Computed values

## Zr2Cu2Zn (space group P4/mbm), Hg on the Zn site (HgZn), 1 out of 6
r2SCAN results
substitution energy: -0.17 eV